crystal & symmetry & system & method & remark & result \\
\hline
Sc2RuAl3 & P63/mmc & dilute Mn solute & DFT (r2SCAN) & it replaces Ru & solution energy at the solubility limit -0.04 eV; relaxation volume ΔV_rel 3.3 Å³ per solute atom; μ_solute 3.5 Bohr magnetons \\
SrNi4Sn2 & I4/mcm & dilute solid solution of aluminum & DFT (r2SCAN) & it replaces Sn & solution energy at the solubility limit 0.98 eV; relaxation volume ΔV_rel -6.5 Å³ per solute atom \\
TaSiAs & P4/nmm & dilute solid solution of hafnium & DFT (r2SCAN) & it replaces Ta & solution energy at the solubility limit 0.03 eV; relaxation volume ΔV_rel 3.8 Å³ per solute atom \\
Sc2Rh5ZnB2 & P4/mbm & dilute Cu solute & DFT (r2SCAN) & it replaces Sc & solution energy at the solubility limit -0.38 eV; relaxation volume ΔV_rel -5.6 Å³ per solute atom \\
Cu3Sn & P63/mmc & dilute La solute & DFT (r2SCAN) & it replaces Sn & solution energy at the solubility limit 2.61 eV; relaxation volume ΔV_rel 17.4 Å³ per solute atom \\
hexagonal Ti5Si3 & - & dilute solid solution of gallium & DFT (r2SCAN) & it replaces Si & solution energy at the solubility limit 0.03 eV; relaxation volume ΔV_rel 2.6 Å³ per solute atom \\
ordered W0.5Mo0.5 & Fd-3m & dilute solid solution of hafnium & DFT (r2SCAN) & it replaces Mo & solution energy at the solubility limit 0.11 eV; relaxation volume ΔV_rel 3.8 Å³ per solute atom; strongest solute–vacancy binding energy among neighboring sites 0.09 eV \\
4H-BaRuO3 & - & dilute solid solution of platinum & DFT (r2SCAN) & it replaces Ru & solution energy at the solubility limit 0.61 eV; relaxation volume ΔV_rel 3.0 Å³ per solute atom \\
Ba4Si23 & Pm-3n & dilute solid solution of phosphorus & DFT (r2SCAN) & it replaces Si & solution energy at the solubility limit 1.11 eV; relaxation volume ΔV_rel 6.6 Å³ per solute atom \\
Mo2C & Pbcn & dilute Co solute & DFT (r2SCAN) & it replaces Mo & solution energy at the solubility limit 1.19 eV; relaxation volume ΔV_rel -3.4 Å³ per solute atom; μ_solute 1.5 Bohr magnetons \\
full-Heusler Co2FeSi & - & dilute solid solution of palladium & DFT (r2SCAN) & it replaces Si & solution energy at the solubility limit 0.95 eV; relaxation volume ΔV_rel 1.2 Å³ per solute atom; μ_solute 0.1 Bohr magnetons \\
Zr5Te4 & I4/m & dilute solid solution of silicon & DFT (r2SCAN) & it replaces Te & solution energy at the solubility limit 1.69 eV; relaxation volume ΔV_rel -2.4 Å³ per solute atom \\
NiAs-type PtBi & P6_3/mmc & dilute solid solution of zinc & DFT (r2SCAN) & it replaces Bi & solution energy at the solubility limit 0.74 eV; relaxation volume ΔV_rel -12.0 Å³ per solute atom \\
Cr2N & P-31m & dilute solid solution of palladium & DFT (r2SCAN) & it replaces Cr & solution energy at the solubility limit 1.74 eV; relaxation volume ΔV_rel 6.6 Å³ per solute atom \\
Ti3B4 & Immm & dilute O_B & DFT (r2SCAN) & - & solution energy at the solubility limit 2.67 eV; relaxation volume ΔV_rel 2.5 Å³ per solute atom \\
Nb5Te4 & I4/m & dilute Ir solute & DFT (r2SCAN) & it replaces Nb & solution energy at the solubility limit 2.34 eV; relaxation volume ΔV_rel 5.2 Å³ per solute atom \\
kagome Fe3Sn2 & R-3m & dilute solid solution of arsenic & DFT (r2SCAN) & it replaces Sn & solution energy at the solubility limit 0.03 eV; relaxation volume ΔV_rel -5.4 Å³ per solute atom \\
antiperovskite Ba3SnO & Pm-3m & dilute Si solute & r2SCAN+rVV10 & it replaces Sn & solution energy at the solubility limit 0.20 eV; relaxation volume ΔV_rel -8.8 Å³ per solute atom; strongest solute–vacancy binding energy among neighboring sites 0.17 eV \\
SrRh2Ga2 & Fddd & dilute solid solution of chromium & DFT (r2SCAN) & it replaces Ga & solution energy at the solubility limit 1.18 eV; relaxation volume ΔV_rel -0.7 Å³ per solute atom; μ_solute 2.9 Bohr magnetons \\
CaMnBi2 & P4/nmm & dilute solid solution of copper & r2SCAN+rVV10 & it replaces Mn & solution energy at the solubility limit 0.48 eV; relaxation volume ΔV_rel -7.2 Å³ per solute atom \\
IrO2 & P4_2/mnm & dilute solid solution of ruthenium & DFT (r2SCAN) & it replaces Ir & solution energy at the solubility limit -0.01 eV; relaxation volume ΔV_rel -0.8 Å³ per solute atom \\
Ti2AlN & P6_3/mmc & dilute solid solution of indium & DFT (r2SCAN) & it replaces Al & solution energy at the solubility limit 0.10 eV; relaxation volume ΔV_rel 4.3 Å³ per solute atom \\
B2 RuAl & Pm-3m & dilute solid solution of zirconium & DFT (r2SCAN) & it replaces Al & solution energy at the solubility limit 0.13 eV; relaxation volume ΔV_rel 8.7 Å³ per solute atom; strongest solute–vacancy binding energy among neighboring sites 0.08 eV \\
MoGe2 & Pnma & dilute Ru solute & DFT (r2SCAN) & it replaces Mo & solution energy at the solubility limit 0.80 eV; relaxation volume ΔV_rel -1.6 Å³ per solute atom \\